Computed values

compound, symmetry, functional, remark, energy of mixing from B5N3P2 and B5N3As2 in the Cm structure [meV/atom]
B₅N₃AsP, "Amm2, orthorhombic", HSE, doubtful: the cell and its end members may not have kept one structure, 12.87